Q: What does r²SCAN+D4 give for copper gallium fluoride (CuGaF4) in P21/c, #14?
A: The formation energy per atom is -2.28 eV per atom.

Q: What does DFT-r2SCAN give for magnesium tungsten oxide (MgWO4) in C2/m, #12?
A: The formation energy per atom is -2.61 eV per atom.
In experiments on MgWO4 (P2/c), the formation enthalpy is -1516 kJ/mol (298 K).